First-principles data

According to WC, Co3GaTi2 in R-3m has an electronic density of states near the Fermi level (within about 0.2 eV) of 0.991 states/eV per atom.

At the MACE-MPA-0 (machine-learned potential) level, Au2MnRh5 in I4/mmm (remark: not the ground state) shows a K0 of 185 GPa.

At the MS-B86bl level, Co3PdTe8 in C2/m shows a theoretical band gap of 0.0 eV.

According to LDA, CrP6V2 in P6/mmm has an electronic density of states near the Fermi level (within about 0.2 eV) of 1.008 states/eV per atom.